DFT results

Q: What does r2SCAN+U give for CrV2O3F3 (space group Pmn21, No. 31)?
A: The computed energy gap is 1.05 eV.

Q: What does DFT-PBEsol give for MnIr (space group P4/mmm, No. 123)?
A: The enthalpy of formation is -0.27 eV per atom.